compound & system & method & ¹⁴N Fermi contact hyperfine constant [MHz] & ¹⁴N anisotropic hyperfine constant b (A∥ = a + 2b) [MHz] & ¹⁴N nuclear quadrupole coupling constant [MHz] & quadrupole asymmetry parameter & Voronoi spin population of the atom [electrons] & net s-electron spin within the atom's projector augmented-wave sphere [electrons] \\
\hline
AlN & Zr–Mg defect pair (Zr$_\text{Al}$–Mg$_\text{Al}$), charge -1, spin 1/2, about Cs symmetry, nucleus: N with 3 Al at 1.86 to 1.87 Å and 1 Zr at 2.25 Å, 2.25 Å from the atom with the most spin & HSE06 hybrid DFT & -2.74 & 1.49 & 0.33 & 0.43 & 0.052 & -0.001 \\